First-principles data

HSE06 hybrid DFT predicts that the (11-20) surface of Hf2CN4 [P-3m1] (7.0 Å film) has a calculated smallest direct gap of 3.163 eV. r2SCAN meta-GGA predicts that the (110) surface of Ag2CdSiS2Se2 [Fmm2] (14.1 Å film) has a calculated smallest direct gap of 1.130 eV. rev-vdW-DF2 gives CsLiI$_2$ [P4/nmm] a calculated smallest direct gap of 3.749 eV. DFT (PBEsol) predicts that the (110) face of GaAlSb$_2$ [I$\bar{4}$2d] (13.0 Å film) has a calculated smallest direct gap of 0.974 eV. r2SCAN+SOC predicts that the (110) face of ZrSnTe$_4$ [Imma] (11.2 Å film) (remark: doubtful: the gap is so narrow that the bands may be crossed or inverted) has a calculated smallest direct gap of 0.202 eV. r2SCAN meta-GGA predicts that the (11$\bar{2}$0) face of KLiPdCl$_6$ [P312] (9.4 Å film) has a calculated smallest direct gap of 0.472 eV. HSE06+D3 gives BiSbS$_3$ [C2/m] a calculated smallest direct gap of 1.686 eV. HSE06 hybrid DFT predicts that the (010) face of Bi$_2$InS$_4$I [C2/m] (9.8 Å film) has a calculated smallest direct gap of 2.349 eV.